Q: What does PBEsol give for Zn3Al2O6 (space group R3m) (on the lattice of Zn3Ga2O6)?
A: The calculated lowest direct bandgap is 1.565 eV.

Task: estimate the LDA result for CdBi2PbO6 (space group R3).
Answer: atomic volume 14.7 Å³/atom

Task: estimate the r²SCAN result for MgB2SeS3 (space group Cm, monoclinic) ((100)-plane biaxial strain: +1.5%).
Answer: lowest zone-center optical phonon frequency (negative if imaginary) 91.49 cm⁻¹

Task: estimate the PBEsol+D3(BJ) result for ordered RbBr0.2I0.8 (space group I4/mmm, tetragonal).
Answer: hole conductivity effective mass (directional harmonic mean) 1.032 m0

Task: estimate the r²SCAN result for Al6ZrSn (space group Amm2, orthorhombic).
Answer: atomic volume 18.0 Å³/atom

Q: What does AM05 give for Rb2Li2ThO4 (space group C2/m, monoclinic) (remark: doubtful)?
A: The hole conductivity effective mass (directional harmonic mean) is 3.191 m0.

Q: What does MS-PBEl give for Hf2GeN (space group P63/mmc, hexagonal)?
A: The electronic DOS in a window of about ±0.2 eV centered on the Fermi energy is 0.340 states/eV per atom.

Task: estimate the HSE06+D3 result for ordered In0.25Ga0.75Te0.75Se0.25 (space group P3m1, trigonal) ((0001)-plane biaxial strain: +1.5%) (remark: without LO-TO splitting).
Answer: ω_max(Γ) 285 cm⁻¹